{"compound": "FeNi4", "system": "(100) film, about 7 Å thick ({211} on the underlying cubic axes)", "method": "DFT-r2SCAN", "average DOS within approximately ±0.2 eV of the Fermi level [states/eV per atom]": 1.094, "spin polarization near the Fermi level [%]": -72.32, "maximum site-projected spin moment [μ_B]": 3.020}
{"compound": "Au3GaAl2", "space_group": "No. 11", "system": "neutral interstitial Al, 24-atom supercell", "method": "r2SCAN+D3(BJ)-ATM", "average DOS within approximately ±0.4 eV of the Fermi level [states/eV per atom]": 0.213}
{"compound": "Ta2NbV2N5", "space_group": "No. 156", "system": "neutral Nb-on-Ta antisite defect (site 2 of 2), 40-atom supercell, elemental reference states", "method": "BEEF-vdW", "remark": "doubtful: it includes the strain energy of another functional's geometry", "formation energy [eV]": -0.03}
{"compound": "VTi3C3N", "space_group": "R3m", "method": "PET-OMAD-S (machine-learned potential)", "formation energy from the elements [eV per atom]": -1.13}
{"compound": "RhCu4", "space_group": "No. 87", "system": "neutral Rh monovacancy, 30-atom supercell", "method": "DFT-r2SCAN", "average DOS within approximately ±0.4 eV of the Fermi level [states/eV per atom]": 0.512}
{"compound": "RuNi3Cu2", "space_group": "No. 156", "method": "DFT-r2SCAN", "remark": "doubtful", "G_VRH [GPa]": 88.80, "aggregate Young's modulus Y (VRH) [GPa]": 233.3, "elastic stiffness c11 [GPa]": 361.7, "elastic stiffness c12 [GPa]": 160.7, "elastic stiffness c13 [GPa]": 120.0, "elastic stiffness c33 [GPa]": 356.7}
{"compound": "Sr3CaZn4", "space_group": "No. 123", "system": "substitutional Hf on the Ca site, 1 out of 4", "method": "AM05", "average DOS within approximately ±0.4 eV of the Fermi level [states/eV per atom]": 0.647}
{"compound": "Ba2SnPbOs2O12", "space_group": "No. 5", "method": "vdW-DF2", "remark": "doubtful: it includes the strain energy of another functional's geometry", "formation energy from the elements [eV per atom]": -1.81}
{"compound": "TiTa6Nb2", "space_group": "P-3m1", "method": "BEEF-vdW", "average DOS within approximately ±0.2 eV of the Fermi level [states/eV per atom]": 1.496}
{"compound": "CaSn2S5", "space_group": "No. 59", "system": "atomically thin sheet, thickness 1 layer", "method": "HSE06+D3(BJ)", "calculated bandgap energy [eV]": 2.39}
{"compound": "NbS", "space_group": "P-3m1", "system": "F substituting for S, 1 in 18", "method": "TM", "average DOS within approximately ±0.4 eV of the Fermi level [states/eV per atom]": 0.611}
{"compound": "Ag3GaAl2", "space_group": "Pmmn", "system": "(010) surface, 17.5 Å film", "method": "r2SCAN-L", "remark": "doubtful", "average DOS within approximately ±0.2 eV of the Fermi level [states/eV per atom]": 0.261}
{"compound": "Mo3S2Se3Te", "space_group": "Cm", "system": "sheet, 2 layers", "method": "HISS", "remark": "doubtful", "orientationally averaged effective hole mass (harmonic average) [mₑ]": 1.496}
{"compound": "PbSn3Te4", "space_group": "No. 65", "system": "substitutional Cl on the Te site (next to 2 Pb and 4 Sn), 1 out of 16", "method": "DFT-r2SCAN", "a-axis length [Å]": 9.041, "b-axis length [Å]": 12.83, "c [Å]": 4.535, "⟨d⟩ from the doped site to its 6 NNs [Å]": 3.229, "volumetric strain based on volume per atom [%]": -0.298}
{"compound": "Mo2Ga2C", "space_group": "No. 194", "system": "substitutional Si on the Mo site, 1 out of 16", "method": "DFT-PBEsol", "average DOS within approximately ±0.4 eV of the Fermi level [states/eV per atom]": 0.439}
{"compound": "Ir3Rh3TiAl", "space_group": "No. 69", "method": "vdW-DF3-opt1", "remark": "doubtful: it includes the strain energy of another functional's geometry", "enthalpy of mixing ΔH_mix from the Pmmm end members Ir3Rh3Al2 and Ir3Rh3Ti2 [meV/atom]": -11.42}
{"compound": "Tl4ZrTe4", "space_group": "No. 12", "system": "neutral Te monovacancy (next to 4 Tl and 2 Zr), 27-atom supercell", "method": "DFT-r2SCAN", "mean radial displacement of the defect's first coordination shell (positive outward) [Å]": 0.375, "largest host-atom relaxation distance [Å]": 0.680}
{"compound": "In3Se", "space_group": "R-3m", "system": "(10-10) surface, 4.5 Å film", "method": "DFT (LDA)", "remark": "doubtful: it includes the strain energy of another functional's geometry", "surface formation energy [J m-2]": 0.51}
{"compound": "MnAu2Al", "space_group": "No. 123", "system": "substitutional Re on the Mn site, 1 out of 8", "method": "WC", "remark": "not the ground state", "average DOS within approximately ±0.4 eV of the Fermi level [states/eV per atom]": 0.526, "spin polarization near the Fermi level [%]": -32.01, "net spin magnetization integrated over the cell [μ_B]": 26.4, "maximum site-projected spin moment [μ_B]": 3.870}
{"compound": "SrMg2Rh2", "space_group": "No. 139", "system": "substitutional Li on the Mg site, 1 out of 10", "method": "DFT-r2SCAN", "average DOS within approximately ±0.4 eV of the Fermi level [states/eV per atom]": 0.589}
{"compound": "BaSr2Ag6(10-10) slab", "space_group": "No. 191", "system": "t_film = 14.2 Å", "method": "DFT-HSE06", "calculated bandgap energy [eV]": 0.00}
{"compound": "La3NPBi(010) slab", "space_group": "No. 11", "system": "t_film = 6.5 Å", "method": "vdW-DF-cx", "E_vac − E_VBM [eV]": 1.96}
{"compound": "Pd3AsSe", "space_group": "C2/m", "system": "(100) surface, 15.3 Å film", "method": "DFT-HSE06", "workfunction [eV]": 4.92}
{"compound": "MgCd3Se3Te", "space_group": "P3m1", "system": "(11-20) surface, 4.4 Å film", "method": "DFT-HSE06", "surface formation energy [J m-2]": 0.24}